Simulation summary

crystal; theory; remark; BDE at 298 K [kJ/mol]
gas-phase reaction MoCl5(NH3) → MoCl5 + NH3; r2SCAN-D4//PBE0-D3(BJ); this method missed its lab check; 100.5
gas-phase reaction GeH2(NH3) → GeH2 + NH3; CCSD(T)//PBE0-D3(BJ); not checked against measurements; 88.4
gas-phase reaction MgCp(NH2) → MgCp + NH2; CCSD(T)//PBE0-D3(BJ); not checked against measurements; 349.1
gas-phase reaction GeMe3(NHiPr) → GeMe3 + NHiPr; ωB97M(2)//PBE0-D3(BJ); not checked against measurements; 353.2